Calculations on mercury substituting for cadmium (site 2 of 3) in Mg3Cd3SSe5 in Cm, #8 (1 in 9) with DSH yield a calculated largest gap near E_F of 3.087 eV and a calculated E_LUMO − E_HOMO of 3.087 eV.
With r2SCAN+D3(BJ), we obtain for neutral selenium on the sulfur site in In3Se2S in C2/m, #12 (36-atom cell) a calculated largest gap near E_F of 1.454 eV and a calculated E_LUMO − E_HOMO of 1.454 eV.
Calculations on Cs2U2O7 in C2/m, #12 with HSE06+SOC yield a calculated largest gap near E_F of 2.859 eV and a calculated E_LUMO − E_HOMO of 2.859 eV.
Calculations on ScAs3S6 in P2_1/m, #11 with r2SCAN+D3(BJ)-ATM yield a calculated largest gap near E_F of 0.783 eV and a calculated E_LUMO − E_HOMO of 0.783 eV.
With r2SCANh, we obtain for the neutral hydrogen interstitial in NiMoF6 in R-3, #148 (32-atom cell) a calculated largest gap near E_F of 0.928 eV, a calculated E_LUMO − E_HOMO of 0.000 eV, a net magnetic moment of the simulation cell (spin only) of 1 μB and a max. atomic spin moment m_s of 2.147 μB.
With TPSS, we obtain for Mg2C3 in Pnnm, #58 a calculated largest gap near E_F of 1.692 eV and a calculated E_LUMO − E_HOMO of 1.692 eV.
Calculations on a neutral sulfur vacancy defect (next to 2 Cd and 2 Mg) in MgCd5S2Te4 in Cm, #8 (24-atom cell) with r2SCAN0 yield a calculated largest gap near E_F of 2.422 eV and a calculated E_LUMO − E_HOMO of 2.422 eV.
When undoped ZnO (P63mc) is measured, the band gap is 3.37 eV (300 K). Calculations on a neutral zinc vacancy defect (site 1 of 6) in ZnO in P3m1, #156 (36-atom cell) with mBEEF (remark: doubtful: the moment doesn't fit the electron count, so bands are partly filled on this k-mesh) yield a calculated largest gap near E_F of 1.380 eV and a calculated E_LUMO − E_HOMO of 0.000 eV.
With DFT (PBEsol), we obtain for sodium substituting for silver (site 1 of 2) in Rb2Ag2GeS4 in C2/c, #15 (1 in 8) a calculated largest gap near E_F of 1.842 eV and a calculated E_LUMO − E_HOMO of 1.842 eV.
With B3PW91, we obtain for a neutral tin vacancy defect (next to 5 S and 1 Se) in Sn2Pt2S5Se3 in Pm, #6 (24-atom cell) (remark: doubtful) a calculated largest gap near E_F of 0.768 eV.
With r2SCAN+D3(BJ), we obtain for neutral carbon on the nitrogen site in HgC4N2H4Br2 in C2/m, #12 (26-atom cell) a calculated largest gap near E_F of 1.474 eV and a calculated E_LUMO − E_HOMO of 0.566 eV.
With B3LYP, we obtain for Sc2In3GaN6 in Pm a calculated largest gap near E_F of 1.800 eV and a calculated E_LUMO − E_HOMO of 1.800 eV.